DFT results

| Crystal | Symmetry | Functional | Remark | Calculated electronic band gap [eV] |
|---|---|---|---|---|
| Al2TeSe2 | Cc, no. 9 | HSE06 | - | 1.9 |
| PrTlS2 | R-3m, no. 166 | HSE06 | 4f levels left out | 2.1 |
| Pt2MnSe6 | P-31m, no. 162 | r²SCAN+rVV10 | - | 0.0 |
| OsAl8Ca3O16 | P1, no. 1 | r2SCAN | - | 1.0 |
| WNb2Ba4O12 | R-3m, no. 166 | HSE06 | - | 4.1 |
| GaZn3O3N | P3m1, no. 156 | HSE06 | - | 2.4 |
| Sr7Mg16CdP16 | Cm | r²SCANh | - | 1.9 |
| Bi4GaIn3 | P-43m, no. 215 | HSE06 | - | 0.0 |